Simulation summary

Task: estimate the r²SCAN result for CsKNa2Se2 (space group P-4m2) (remark: doubtful: the cell and its end members may not have kept one structure).
Answer: ΔE_mix vs. F-43m KNaSe and F-43m CsNaSe 9.417 meV per atom